First-principles data

GGA-PBEsol predicts that the band of the Si-O stretch of OH bonded to Hf and Si (one mode per cell) at the reacting site after the step O-HfI3* + H2O → O-HfI2(OH)* + HI (earlier: HfI4 binds at O-H and loses I as HI) on α-cristobalite SiO₂(101) surface with 4.9 single silanol groups per nm² (slab model with a cell area of 1.6 nm²) (remark: the product may have lower forms) has a bond length averaged over the stretching bonds of 1.691 angstrom.
GGA-PBEsol gives the band of the antisymmetric C-H stretch of CH3 bonded to Si (6 modes per cell) at the reacting site after the step O-H* + SiMe3(NMe2) → O-SiMe3* + HNMe2 on Si(111), with one OH on each top Si atom (1.2 nm² cell) (remark: an idealized termination; the product may have lower forms) a bond length averaged over the stretching bonds of 1.104 angstrom.